Task: estimate the LAK ΔSCF on r2SCAN geometries result for an In atom (neighbours O at 2.04, 2.09, 2.29 and 2.44 Å; H at 1.72 Å; nearest metal Zn at 3.12 Å; 1.72 Å from the defect) at an O vacancy holding two H (charge 0; as two H on metals; the missing O was bonded to 2 In and 1 Zn; nearest metals In at 2.0 Å, Zn at 2.1 Å, In at 2.1 Å, Zn at 3.6 Å and Zn at 3.6 Å) in underdense amorphous InGaZnO4 of density 5.53 g/cm³ (remark: not checked against measurements; a learned potential made the glass).
Answer: core-level In 3d binding-energy shift (relative to its element's mean in the defect-free film) -0.18 eV